Calculated properties

Task: estimate the r2SCAN result for C4 Mg1 Y8 [C2/m].
Answer: average Y Bader charge 1.39 e, average Mg Bader charge -1.38 e and average C Bader charge -2.44 e

Task: estimate the r2SCAN result for Ag3 Al5 [C2/m].
Answer: average Ag Bader charge -0.88 e and average Al Bader charge 0.53 e